DFT results

Rb₃TiBr₇ (Cm, No. 8) was studied in r²SCAN+rVV10, where its electron effective mass m_e* along the b direction equals 5.2 m_e, its m_e* at 3° from a equals 6.2 m_e and its electron effective mass m_e* at 3° from the (001) normal equals 24 m_e.

La₂GeBr₂ (R3̄m, No. 166) was studied in r²SCAN+rVV10, where its conduction-band effective mass parallel to the ab plane equals 0.33 m_e and its m_e*[001] equals 7.5 m_e.

Within r²SCAN, Na₄CaSi₂Se₆ (C2, No. 5) is found to have an electron effective mass m_e* along the b direction of 0.52 m_e, a conduction-band effective mass along the [101] axis of 0.57 m_e and a m_e* (6° from [101̄]) of 5.3 m_e.

TlCrGeSe₃ (P2₁/m, No. 11) was studied in r²SCAN+rVV10, where its m_e* (2° from [001]) equals 0.35 m_e, its electron effective mass m_e* along the b direction equals 0.59 m_e and its electron effective mass m* along a direction tilted 2° from the reciprocal axis a* equals 1.4 m_e.

K₄ScPu₃Te₈ (R3̄m, No. 166) was studied in r²SCAN+rVV10, where its conduction-band effective mass parallel to the ab plane equals 7.6 m_e.

C₁₆H₁₃BrO₂S (P1̄, No. 2) was studied in r²SCAN+rVV10, where its m_e* (3° from [011̄]) equals 1.4 m_e, its m_e* at 8° from a equals 10 m_e and its m_e* (27° from [11̄1̄]) equals 31 m_e.

Within r²SCAN+rVV10, CdZn₂Se₃ (Cc, No. 9) is found to have an electron effective mass m* along a direction tilted 4° from the reciprocal axis a* of 0.12 m_e, an electron effective mass m_e* along the b direction of 0.12 m_e and a m_e* (4° from [001]) of 0.12 m_e.

KMgAlF₆ (Imma, No. 74) was studied in r²SCAN, where its electron effective mass along a equals 0.58 m_e, its m_e*[001] equals 0.59 m_e and its electron effective mass m_e* along the b direction equals 0.59 m_e.

Cs₄CaNi₃F₁₂ (R3̄m, No. 166) was studied in r²SCAN+U, where its conduction-band effective mass parallel to the ab plane equals 39 m_e.

Within r²SCAN+rVV10, RbLiHgTe2 (I-4m2) is found to have a conduction-band effective mass parallel to the ab plane of 0.18 m_e and a m_e*[001] of 0.12 m_e.

Within r²SCAN+rVV10, C₂₀H₁₈FeO (P2₁, No. 4) is found to have an electron effective mass along a of 2.9 m_e and an electron effective mass m_e* along the b direction of 9.5 m_e.

Within r²SCAN+rVV10, Na3PaSe4 (Cmmm) is found to have a m_e*[001] of 4.0 m_e and an electron effective mass along a of 14 m_e.